DFT results

Compound	Symmetry	Theory	net magnetization [Bohr magnetons per atom]
Co4ZnSi3	R3	DFT-r2SCAN	0.27
trigonal Cs10Fe2O3Se5	P-3m1	r²SCAN+rVV10	0.00
cubic Na4LiB3O6	Im-3m	DFT-PBE	0.00
orthorhombic Cr2NCl	Pna21	DFT-r2SCAN	2.00
SrTeO3	P213	DFT-PBE	0.00
MnPdI	R3m	r²SCAN+rVV10	0.00
monoclinic LiZnMn2S4	Pc	DFT-r2SCAN	1.12
hexagonal CsCoFeO4	P63	DFT-r2SCAN	0.00
Cu2MnVCl6	R-3	DFT-PBE	0.20
tetragonal Li3Sr4H12	I4/mmm	DFT-r2SCAN	0.00
delta-zirconium dihydride	Fm-3m	DFT-PBE	0.00
Y3CoIr2Sn3	P-62m	DFT-r2SCAN	0.00
rhombohedral LuY2H4	R-3m	DFT-r2SCAN	0.06
Ag2Mn3Cl8	R-3m	r²SCAN+U	0.00
tetragonal LiBiS2	I41/amd	HSE06+D3	0.00
CsLiF2	Ima2	r²SCAN0	0.00
Ca2HgPb	Fm-3m	DFT-PBE	0.00
rhombohedral RbKO	R-3m	r²SCAN+rVV10	0.00
PbBiVO5	C2/m	DFT-r2SCAN	0.00
rhombohedral LiTh2N3	R-3m	DFT-r2SCAN	0.00
orthorhombic Ca2ZrTe4	Cmmm	r²SCAN+rVV10	0.00
HfTa4Si	P3m1	DFT-r2SCAN	0.00
tetragonal barium metasilicate	I-4	DFT-r2SCAN	0.00
AgHg4O4F	C2/c	r²SCAN+rVV10	0.00